First-principles data

scheelite-type YVO4 (I41/a), Sc substituting for V, 1 in 4
functional: DFT (r2SCAN)
unit cell dimension c: 11.18 Å
avg. dopant–NN distance (4 neighbors): 2.005 Å
atomic volume change ΔΩ/Ω0: 3.433 %

Sc3C (Immm)
functional: DFT (r2SCAN)
cell parameter a: 3.329 Å
lattice constant b: 4.598 Å
unit cell dimension c: 10.24 Å
calculated density: 3.111 g/cm^3
nearest-neighbor distance averaged over all atoms: 2.280 Å
average distance between Sc and its 2 nearest neighbours: 2.282 Å

MoZnO4(001) slab (P2/c), 4.9 Å slab
functional: DFT (LDA)
remark: doubtful: it includes the strain energy of another functional's geometry
surface energy σ: 0.90 J/m2

Ca2MgSbBi(010) slab (Cmc2_1), 8.7 Å slab
functional: optB88-vdW
remark: doubtful: it includes the strain energy of another functional's geometry
surface energy σ: 0.72 J/m2

AlFeMn (P4/nmm)
functional: DFT (PBEsol)
density of electronic states g(E) within roughly 0.2 eV on either side of the Fermi level: 0.990 states/eV per atom
degree of spin polarisation around EF: 32.21 %
Hill shear modulus: 112.2 GPa
Young's modulus (Voigt–Reuss–Hill average): 278.3 GPa
elastic constant C11: 293.3 GPa
elastic constant C12: 89.62 GPa

GaInLiNaS4 (I-4)
functional: DFT (PBEsol)
electron band mass: 0.30 m₀

Mo2WS5Te (P3m1), arsenic-on-tellurium substitution (AsTe), 1 out of 7
functional: hybrid DFT (HSE06)
remark: doubtful
total spin magnetic moment of the cell: 0.500 Bohr magnetons
maximum local spin moment: 0.043 Bohr magnetons

SiSn(001) slab (P4_322), 8.9 Å layer with hydrogen surface passivation
functional: DFT (r2SCAN)
calculated VBM–CBM gap: 1.50 eV